* MgZnSe2 [R-3m], +1% biaxial strain in the (0001) plane: HSE computed band-gap energy 1.2 eV
* SrTl<sub>2</sub>Sb<sub>2</sub> [R-3m]: HSE computed band-gap energy 0.0 eV